DFT results

RPBE at r²SCAN's lattice predicts that a C–Al defect pair (C_Si–Al_Si) in alpha-quartz silicon(IV) oxide (charge 0, C1 symmetry, local vibrational mode: the highest of 2, mainly a stretch of O-C) (remark: its lab check passed, but had no case like this) has a wave number within the harmonic approximation of 1591 cm⁻¹.

GGA-PBEsol gives the band of the bend of OH bonded to two Hf (the higher in wavenumber of 2 such; one mode per cell) at the reacting site before the step O-H* + SiMe3Cl → O-SiMe3* + HCl on hydroxylated m-HfO2(-111) surface (OH coverage: 2.3 nm⁻² terminal, 2.3 nm⁻² bridging) (slab model with a cell area of 1.3 nm²) (remark: such values missed their lab check in r2SCAN+rVV10) a wave number (harmonic) of 1147 cm⁻¹.

rev-vdW-DF2 predicts that the band of the Si-H stretch of SiH bonded to three Si (one mode per cell) at the reacting site before the step Si-H* + SiMe3(NMe2) → Si-SiMe3* + HNMe2 on H–Si(100)(2×1) with one Si–H bond per dimer atom (slab model with a cell area of 1.2 nm²) has a wave number (harmonic) of 2081 cm⁻¹.